Compound  Symmetry  Case  Theory  Remark  Result
the reaction Al(CH3CH(CH2)CH3)I2* → AlI2* + CH3CH(CH2)CH3* on Al-terminated Al3Ta(110)  -  -  optB88-vdW//rev-vdW-DF2  the same calculation in rev-vdW-DF2 missed its lab check; no saddle was found on the path; the top lies below the separated reactants or products  energy of the highest point on the proposed path relative to the adsorbed reactant 0.31 eV; apparent barrier along the proposed path, referenced to the gas-phase reactant -2.04 eV
Co solute atom at the [001] symmetric tilt Σ5 (210) grain boundary in face-centred cubic Cu  -  area per solute atom of 0.86 nm²  r²SCAN  only its sign was checked against measurements  Δ(2γ_int) per solute atom in the Rice-Wang model, solute at its most stable site on either fracture surface (negative = embrittling) -0.02 eV; work of separation with solute minus that without, per area (solute at the most stable site of either fracture surface) 0.00 J m⁻²
β-Si3N4  #176  N monovacancy, at the N site with 3 Si neighbors (average distance 1.73 Å), spin moment 0 μB in the +3 charge state and 1 μB in the +2 charge state  HSE06  one charge is never the lowest (negative U); such barriers missed their lab check, and real ones can be far lower  nonradiative electron capture barrier in the Marcus approximation, charge state +3 before capture 1.02 eV; height of the crossing point above the initial-state minimum in the configuration coordinate diagram, hole capture at q = +2 0.09 eV; hole capture barrier from Marcus theory (initial charge state +2) 0.09 eV
freestanding ZrO2 membrane with (001) faces and 2 cation layers, derived from the polar oIII polymorph (Pca2_1)  -  polar axis [001], 2 H2O added to each side of the 27 Å² surface cell, positive and negative refer to the as-cut polarization  LDA on r2SCAN+rVV10 geometries  not checked against measurements  parent-crystal ΔE vs. bulk monoclinic (P21/c) 40.1 meV per cation
a-In–Ga–Zn–O with cation ratio In:Ga:Zn = 1:2:1  -  O atom (neighbours Ga at 1.85 Å (which has 3 O), Ga at 1.91 Å (4 O), Ga at 2.04 Å (5 O); 2.05 Å from the defect) at an O vacancy holding one H (charge 0; as H on metal; the missing O was bonded to 2 Ga and 1 Zn; nearest metals Ga at 1.6 Å, Zn at 2.1 Å, Ga at 2.3 Å, Ga at 3.1 Å and Zn at 3.1 Å)  HSE06 on r2SCAN geometries  a learned potential made the glass; this form is never the stable one in HSE06  s contribution to the local spin moment in the PAW sphere 0.004 electrons; atomic p spin population (PAW sphere) 0.040 electrons
paratellurite (TeO2)  -  P incorporated on the O sublattice  HSE06  this charge state isn't settled  dNN(P–O) at q = +5 1.51 Å; P off-site displacement, q = +5 1.73 Å; dNN(P–O) at q = +4 1.51 Å; P off-site displacement, q = +4 1.86 Å; dNN(P–O) at q = +2 1.50 Å; P off-site displacement, q = +2 1.18 Å
cubic rocksalt (B1) AlN with magnesium and vanadium substituting 16.7% and 8.33% of the cations, respectively  -  σ = 0, single SQS configuration, Al36Mg8V4N48  r2SCAN+rVV10  not checked against measurements  lattice constant a 4.093 Å
bond scission of adsorbed CH3C(CH)OH that gives CH3C(C)OH* and H* on iridium (211)  -  -  non-spin-polarized r2SCAN+rVV10//rev-vdW-DF2  the same calculation in rev-vdW-DF2 missed its lab check; these minima needn't be the lowest  forward activation energy from the local minimum immediately preceding the transition state 0.687 eV; reverse activation barrier from the local minimum immediately after the transition state 0.477 eV